Computed values

Q: What does PET-OMat-S (machine-learned potential) give for the (110) Fe4 Ni1 Pt4 surface (I4/mmm, no. 139) (11.4-Å-thick slab)?
A: The surface energy γ is 2.20 J/m2.

Q: What does N12 give for the (11-20) surface of MgCdSTe (R3m) (4.3 Å film)?
A: The theoretical smallest direct gap is 2.687 eV.

Q: What does r2SCAN+D3(BJ)-ATM give for Cl incorporated on the S sublattice in S1 Ti3 (Cmcm, no. 63) (1 of 6 replaced)?
A: The substitution energy is 2.45 eV.

Task: estimate the PET-MAD-S 1.6+D3(BJ) (machine-learned potential) result for Ge4 S3 Se4 Te1 (P1, no. 1) (remark: doubtful: the cell and its end members may not have kept one structure).
Answer: excess enthalpy over a mechanical mixture of P21/c GeSSe and P21/c GeTeSe 11.89 meV atom⁻¹